At the DFT-r2SCAN level, Mn2TlAsTe in I4mm shows a ρ_calc of 6.50 g/cm^3 and a cohesive energy Ec of 3.18 eV/atom.
According to DFT-r2SCAN, ScNiIr2B in P4/mbm has a shear modulus of elasticity of 99.3 GPa and a modulus of elasticity of 261 GPa.
According to DFT-r2SCAN, Zr5ZnGa2 in I4/mcm has a cell volume per atom of 20.0 Å³/atom.
According to AFQMC on cohesion (with the RPA's size correction), Nowotny–Juza LiZnP has an AFQMC atomization energy per atom of 2.82 eV/atom and a fraction of the cohesive energy due to electron correlation of 46 %.
According to r2SCANh, La2NCl2F in Ibam has a calculated direct band gap of 3.79 eV, a ρ_calc of 5.20 g/cm^3 and a ΔE vs. competing phases of -56 meV atom⁻¹.
According to r2SCAN+rVV10, BiSc2Se3I3 in P21/m has a ρ_calc of 5.16 g/cm^3, a ΔE vs. competing phases of 34 meV atom⁻¹ and a cohesive energy Ec of 3.90 eV/atom.
According to DFT-r2SCAN, SrAu2Zn2 in I4/mmm has a cell volume per atom of 21.3 Å³/atom.
At the DFT-r2SCAN level, Ti2TaGeB4 in P3m1 shows a bulk elastic modulus of 225 GPa.
At the DFT-PBE level, La2RhI2 in R-3m shows a lowest Drude plasma frequency in any crystal direction of 0.35 eV, a maximum plasma frequency over all directions of 2.47 eV, a vF (rms) of 3.06 10⁵ m/s, a ρ0λ of 36.9 10⁻¹⁶ Ω m², a ρ × λ (best axis) of 24.9 10⁻¹⁶ Ω m² and a current spin polarization (I_maj − I_min)/(I_maj + I_min) of 0.0 %.
According to DFT-HSE06, In(OH)2F·H2O in Pc has a calculated direct band gap of 5.30 eV.
At the DFT-r2SCAN level, NaTiH4 in P4/nbm shows a ρ_calc of 2.21 g/cm^3 and a cohesive energy Ec of 2.73 eV/atom.
According to DFT-r2SCAN, Mg2PdPt in P4/mmm has a bulk elastic modulus of 120 GPa.